Q: What does DFT (r2SCAN) give for Th4CN3 [Pm-3m]?
A: The shear modulus G is 91 GPa and the elastic modulus is 234 GPa.